Computed values

Q: What does rSCAN give for an isolated sheet of lead tin selenide Pb5SnSe6 in Amm2 (thickness 1 layer) (remark: doubtful)?
A: The electron affinity is 2.94 eV.

Task: estimate the DFT (LDA) result for the orthorhombic calcium stannate(100) surface (film thickness 11.4 Å) (remark: doubtful: it includes the strain energy of another functional's geometry).
Answer: surface energy 1.56 J/m2

Task: estimate the PET-OMAD-S (machine-learned potential) result for the (10-10) surface of ScZn2 in P63/mmc (9.0 Å film).
Answer: surface energy 1.39 J/m2

Q: What does DFT-PBEsol give for the (110) face of Ca-Mg-Al compound Ca5Mg4Al in P4/mmm (film thickness 8.2 Å)?
A: The surface energy is 0.69 J/m2.

Q: What does DFT-r2SCAN give for a substitutional Sn impurity at the Mg site (Sn_Mg) (next to 4 Mg and 12 Zn) in Mg-Ti-Zn compound Mg3TiZn8 in P3m1 (1 in every 9 substituted)?
A: The lattice constant a is 5.109 Å, the lattice constant c is 8.381 Å, the mean distance from the doped site to its 16 nearest neighbours is 3.087 Å and the change in volume per atom is 1.076 %.

Task: estimate the SG4 result for a substitutional Br impurity at the I site (Br_I) in BaTeI in C2/m (1 in every 10 substituted).
Answer: calculated widest gap near the Fermi level 0.916 eV and calculated gap between filled and empty levels 0.916 eV

Q: What does MACE-MPA-0 (machine-learned potential) give for LaYO2Te in I4mm (remark: without LO-TO splitting)?
A: The highest zone-center phonon is 433 cm-1.

Q: What does r2SCAN+D3(BJ) give for a neutral Ti vacancy (6-fold site) in HfTi2VO8 in Cm (36-atom cell)?
A: The calculated widest gap near the Fermi level is 1.285 eV and the calculated gap between filled and empty levels is 1.285 eV.